* rhombohedral Ca2LaTaO6 (R-3, No. 148): r2SCAN meta-GGA (remark: without LO-TO splitting) top optical phonon 764 cm⁻¹
* hexagonal LaZnSi (P-6m2, No. 187), +2% biaxial strain in the (0001) plane: r2SCAN meta-GGA (remark: without LO-TO splitting) top optical phonon 291 cm⁻¹
* hexagonal FeNi5 (P-6m2, No. 187): PET-OMat-S (machine-learned potential) (remark: without LO-TO splitting) top optical phonon 296 cm⁻¹
* Y4Au3Li (P4/mmm), -2.4% biaxial strain in the (001) plane: HSE06 hybrid DFT (remark: without LO-TO splitting) top optical phonon 339 cm⁻¹
* trigonal Li2HfCl6 (P-31m, No. 162), on the lattice of Li2HfBr6: PET-OMAD-S+D3(BJ) (machine-learned potential) (remark: without LO-TO splitting) top optical phonon 315 cm⁻¹
* tetragonal NbCu4 (I4/m, No. 87): HSE06 hybrid DFT (remark: without LO-TO splitting) top optical phonon 238 cm⁻¹
* trigonal LaAl2Ge2 (P-3m1, No. 164): DFT (PBEsol) (remark: without LO-TO splitting) top optical phonon 293 cm⁻¹
* ZrV3C4 (Pm-3m): r2SCAN meta-GGA (remark: without LO-TO splitting) top optical phonon 795 cm⁻¹